a mean-field microkinetic model on RPBE//rev-vdW-DF2 (worse than guessing on published processes) predicts that Mo thermal ALD on Mo(110) with MoF5 as the precursor and HCHO as the co-reactant (doses: 10 Pa for 2 s then 100 Pa for 10 s, with 5 s purges) (remark: this model missed its lab check; saturation is unsure, as dense layers rebuild the surface; no growth of Mo, with solid C favoured; that may be false, as this functional puts deposition too far uphill) has a net Mo growth per cycle at 200 °C of 0.00 atoms/nm² and a net Mo growth per cycle at 300 °C of 0.00 atoms/nm².

a mean-field microkinetic model on rev-vdW-DF2 (worse than guessing on published processes) predicts that thermal ALD of Mo3Si on Si-terminated Mo3Si(110) from Mo((CH3)3CN)2(N(CH3)2)2, then SiHCl3, then H2 (doses: 10 Pa for 2 s then 100 Pa for 10 s then 100 Pa for 10 s, with 5 s purges) (remark: this model missed its lab check; growth from the precursor alone may be false; the model has no sink for the precursor's carbon, so any that stays limits growth; some by-products' volatility is assumed; saturation is unsure, as dense layers rebuild the surface; no growth of Mo3Si, with solid Si3N4 favoured; that may be false, as this functional puts deposition too far uphill) has a net Mo growth per cycle at 100 °C of 0.00 atoms/nm², a net Si growth per cycle at 100 °C of 0.00 atoms/nm², a net Mo growth per cycle at 200 °C of 0.028 atoms/nm² and a net Si growth per cycle at 200 °C of 0.055 atoms/nm².

a mean-field microkinetic model on optB88-vdW//rev-vdW-DF2 (worse than guessing on published processes) gives thermal ALD of MoSi2 on Si-terminated tetragonal MoSi2(112) from MoCl4, then SiHCl3, then H2 (doses: 10 Pa for 2 s then 100 Pa for 10 s then 100 Pa for 10 s, with 5 s purges) (remark: this model missed its lab check; some by-products' volatility is assumed; no growth of MoSi2; that may be false, as this functional puts deposition too far uphill) a net Mo growth per cycle at 100 °C of 0.00 atoms/nm², a net Si growth per cycle at 100 °C of 0.00 atoms/nm², a net Mo growth per cycle at 300 °C of -0.018 atoms/nm² and a net Si growth per cycle at 300 °C of -0.038 atoms/nm².